Calculated properties

r2SCAN gives In$_{2}$Ge$_{3}$N$_{4}$ in P2$_{1}$/m a cell volume per atom of 15.7 A^3/atom.